Simulation summary

| Compound | Space group | System | Method | Remark | Result |
|---|---|---|---|---|---|
| ordered CdS0.5Se0.25Te0.25 | Pmm2, #25 | pressurized to 4.5 GPa | rev-vdW-DF2 | - | density of states within about 0.2 eV of the Fermi level 0.172 states/eV per atom |
| KRuHf2O6 | C2/m | - | MACE-MPA-0 (machine-learned potential) | - | volume 15 Å³ per atom |
| ordered SrZr0.5Ti0.5O3 | I4/m, #87 | - | DFT-PBE | - | energy relative to the Amm2 structure -18.09 meV/atom |
| K2ZnZrO4 | F-43m | - | revTPSS | - | calculated smallest direct gap 2.334 eV |
| NiCuAl2 | P4/mmm, #123 | biaxial ε∥ = +1.2%, (001) plane | DFT-PBEsol | doubtful | mean in-plane stress, positive in tension 1.735 GPa |
| TaSnSe4 | - | sheet | DFT-PBEsol | - | mean distance to the nearest neighbour 2.607 Å; height between the outermost atoms 3.123 Å; lattice constant a 3.614 Å; lattice constant b 6.717 Å; mean distance from the Ta site to its 6 nearest neighbours 2.589 Å |
| Cs3Ag2Cl5 | P4/mmm | - | DFT (LDA) | doubtful | hole mass (harmonic mean over directions) 1.031 m_e |
| SrZnRuO4 | I4mm, #107 | - | MACE-MPA-0 (machine-learned potential) | without LO-TO splitting | highest zone-center phonon frequency 710 cm⁻¹ |
| Ag3In4 | I4/mmm | -1.5% uniaxial strain along [001] | DFT-r2SCAN | - | volume 22 Å³ per atom |
| BiAsSe2Te | - | ultrathin sheet | PET-OMat-S (machine-learned potential) | - | mean in-plane Young's modulus of the sheet 48.83 N/m |
| molybdenum mononitride | P6_3/mmc, #194 | biaxial ε∥ = +2%, (0001) plane | DFT-r2SCAN | - | density of states within about 0.2 eV of the Fermi level 0.403 states/eV per atom |
| titanium disulfide | P-3m1, #164 | - | GFN1-xTB (tight binding) | doubtful: it relaxed to a cell whose proportions differ from the given one's by over 8% | density of states within about 0.2 eV of the Fermi level 0.349 states/eV per atom; mean Fermi velocity 0.997 10⁵ m/s |
| VTiCN | P4/mmm | +2% uniaxial strain along [001] | PET-OMAD-S (machine-learned potential) | - | energy relative to the unstrained cell 6.055 meV/atom; uniaxial stress, positive in tension 10.20 GPa |
| Ag3LiS2 | Ibam, #72 | +0.75% [100] uniaxial strain | DFT-PBEsol | - | volume 21 Å³ per atom |
| Mg2ZnO3 | P-3m1, #164 | -1% [0001] uniaxial strain | DFT-PBE | - | calculated band gap 3.0 eV |
| Co3HgC | Pm-3m, #221 | - | optB88-vdW | doubtful: it includes the strain energy of another functional's geometry | formation energy 0.1 eV per atom |
| TiMoS2Se2 | Pm, #6 | at the lattice parameters of WMoS2Se2 | PBE+D3(BJ) | - | mean distance to the nearest neighbour 2.442 Å; mean distance from the Ti site to its 6 nearest neighbours 2.490 Å |
| Li4RuCoO6 | C2, #5 | - | PBE+U | - | volume 9 Å³ per atom |
| Y2NiAlO6 | R-3, #148 | biaxial ε∥ = -1%, (0001) plane | DFT-PBEsol | - | lattice constant a 5.270 Å; lattice constant c 12.56 Å; density 5.928 g/cm³; mean distance to the nearest neighbour 1.945 Å; shortest distance from Y to its first shell of neighbours 2.210 Å; longest distance from Y to its first shell of neighbours 2.210 Å |
| ordered Sn0.25Si0.75O2 | R3m, #160 | - | PBE+D3 | - | hole mass (harmonic mean over directions) 1.965 m_e |
| cesium tellurium iodide | Fm-3m, #225 | +1% [111] uniaxial strain | DFT-PBEsol | - | energy relative to the unstrained cell 0.234 meV/atom; uniaxial stress, positive in tension 0.180 GPa |
| ordered Mg0.5Zn0.5S0.75Se0.25 | P3m1, #156 | at the lattice parameters of Cd2Zn2S3Se | DFT-r2SCAN | - | calculated smallest direct gap 2.356 eV |
| ordered Sn0.5Si0.5O2 | I-4, #82 | at the lattice parameters of GeSiO4 | DFT-PBEsol | - | elastic constant C33 30.36 GPa; elastic constant C44 8.73 GPa; Poisson's ratio (Hill average) 0.380; longitudinal speed of sound in a polycrystal 3.099 km/s; transverse speed of sound in a polycrystal 1.364 km/s; elastic Debye temperature 184.0 K |
| PbSrTi2O6 | I-42m, #121 | at the lattice parameters of PbSrSn2O6 | DFT-PBE | - | calculated smallest direct gap 1.632 eV |